{"formula": "Ge(001)-(2×1)-Cl surface", "case": "reaction PH3(g) + Cl* → PH2* + HCl(g) (exchange with a surface group; the two bonds swap partners) at a surface Ge atom, surface cell area 2.56 nm²", "xc": "ωB97M-V//r2SCAN+rVV10 with a CCSD(T) cluster correction", "remark": "not checked against measurements", "activation barrier (from the adsorbed state) [eV]": 0.63, "transition-state energy (relative to the separated reactants) [eV]": 0.46, "reverse barrier (from the adsorbed products) [eV]": 0.53, "overall barrier (largest rise from any state to a later one, desorption included) [eV]": 0.63}
{"formula": "ZrSi2", "sg": "Cmcm", "case": "dissolved Ge, rich limits set by the pure elements or spontaneous vacancies, ignoring other compounds", "xc": "optB86b-vdW on r2SCAN geometries", "remark": "not checked against measurements", "equilibrium activation energy of diffusion as an interstitial, from its most stable site (Zr-rich) [eV]": 5.52, "equilibrium activation energy of diffusion as an interstitial, from its most stable site (Si-rich) [eV]": 4.52}
{"formula": "H2(ads) → 2 H(ads) on the Ru(0001) surface with a preadsorbed MeCp coverage of 2.5 nm⁻²", "case": "1.59 nm² surface supercell", "xc": "RPBE//rev-vdW-DF2", "reverse activation barrier from the separately adsorbed products [eV]": 0.80, "energy of the transition state relative to the gas-phase reactant [eV]": -0.01}
{"formula": "MgZn7Se8", "sg": "F-43m", "case": "P-for-Se substitution (P_Se), ordered-alloy host, Wyckoff position 16e, coordinated by 3 Zn and 1 Mg (mean bond length 2.47 Å)", "xc": "DD-RSH-CAM", "remark": "a charge may not be stable; a lower state may be missing; a further charge may be stable; this method missed its lab check", "highest stable charge [e]": 1}
{"formula": "SiH2I2(ads) → SiH2I(ads) + I(ads) on acac-precovered (2.6 nm⁻²) Co/Si-terminated CoSi(100)", "case": "1.56 nm² cell, acac: acetylacetonate", "xc": "optB88-vdW//rev-vdW-DF2", "remark": "the same calculation in rev-vdW-DF2 missed its lab check on clean surfaces' barriers; the layer rearranges into a higher form than its reference, and a lower one may exist", "reverse activation barrier from the separately adsorbed products [eV]": 0.28}
{"formula": "one F atom on free-standing graphene with a divacancy rebuilt as three pentagons and three heptagons", "xc": "HSE06-D3(BJ) on r2SCAN+rVV10 geometries", "remark": "r2SCAN+rVV10 missed the one such barrier measured; bonds of the sheet break open; partly strain, at r2SCAN+rVV10's lattice constant", "energy relative to the free atom (at the transition state for passing through) [eV]": 1.38, "energy relative to ½ F2 (at the transition state for passing through) [eV]": 2.14, "energy relative to an adatom on the pristine sheet (at the transition state for passing through) [eV]": 2.62}
{"formula": "TaN", "sg": "P-6m2", "case": "Cd dissolved, element-rich limits at μi = μi(pure element) or where a vacancy formation energy reaches zero, other compounds neglected", "xc": "PBEsol on r2SCAN geometries", "remark": "the same calculation in r2SCAN missed its lab check; a structure wasn't relaxed in its final electronic state; may not be converged with the cell's size; this route is in doubt", "equilibrium activation energy of diffusion by N vacancies, from its most stable site (Ta-rich) [eV]": 10.49, "equilibrium activation energy of diffusion by N vacancies, from its most stable site (N-rich) [eV]": 18.49}
{"formula": "β-Si3N4(10-10) with 4.5 NH2 and 4.5 NH per nm²", "case": "reaction N-H* + WF6 → N-WF5* + HF (first ligand exchange), 1.32 nm² cell", "xc": "RPBE//r2SCAN+rVV10", "remark": "not checked against measurements; includes a rearrangement of the surface; other bonds change too", "adsorption energy before reaction (negative if bound) [eV]": 0.16}